Calculated properties

Formula & Space group & Theory & Fermi-level density of states [per eV per atom] \\
\hline
Pd8GaSn2 intermetallic & Immm & r²SCAN & 0.29 \\
NbW2Mo intermetallic & Fm-3m & r²SCAN & 0.43 \\